a ferroelectric Pca2_1 Hf0.5Zr0.5O2(001) film sandwiched between Ti-terminated TiN(111) electrodes under short-circuit conditions (8 cation planes thick, ordered alloy, rock-salt TiN strained to fit the film, abrupt single-domain model, polarization counted from cubic fluorite, polarized from bottom to top, with one O vacancy between cation planes 5 and 6 from the bottom, on a site that is fourfold in the bulk, one per 79 Å², neutral cell) was studied in PBEsol with a finer k-mesh on r2SCAN+rVV10 geometries (remark: not checked against measurements; the film became distorted at an interface), where its uncorrected vacancy formation energy referenced to O2 at 0 K equals 6.01 eV. Within RPBE on r2SCAN+rVV10 geometries, the short-circuited Ru(0001)/Pca2_1-Hf0.5Zr0.5O2(111)/Ru(0001) heterostructure (6 cation planes thick, ordered alloy, hcp Ru strained to fit the film, abrupt single-domain model, polarization counted from cubic fluorite, polarized from bottom to top, with one O vacancy in the outermost layer at the bottom interface, one per 45 Å², neutral cell) (remark: not checked against measurements) is found to have an uncorrected vacancy formation energy referenced to O2 at 0 K of 3.14 eV. Within RPBE on r2SCAN+rVV10 geometries, a polar o-phase (Pca21) Hf0.5Zr0.5O2 (111) layer between two grounded Pt (111) contacts (6 cation planes thick, ordered alloy, fcc Pt strained to fit the film, abrupt single-domain model, polarization counted from cubic fluorite, polarized from bottom to top, with one O vacancy in the outermost layer at the bottom interface, one per 45 Å², neutral cell) (remark: not checked against measurements; an electrode reconstructed) is found to have an uncorrected vacancy formation energy referenced to O2 at 0 K of 2.00 eV. Within LDA on r2SCAN+rVV10 geometries, a shorted capacitor of polar (Pca21) Hf0.5Zr0.5O2 (001) between Mo(110) electrodes (8 cation planes thick, ordered alloy, bcc Mo strained to fit the film, abrupt single-domain model, polarization counted from cubic fluorite, polarized from bottom to top, with one O vacancy between cation planes 3 and 4 from the bottom, on a site that is threefold in the bulk, one per 79 Å², neutral cell) (remark: not checked against measurements; the defect is spread over several sites; includes a change in the film far from the defect) is found to have an uncorrected vacancy formation energy referenced to O2 at 0 K of 6.32 eV.